Computed values

LaCo2PN (Cmcm) by r2SCAN → average Bader volume of La 17.8 Å^3, average Bader volume of Co 11.2 Å^3, average Bader volume of P 16.7 Å^3, average Bader volume of N 11.8 Å^3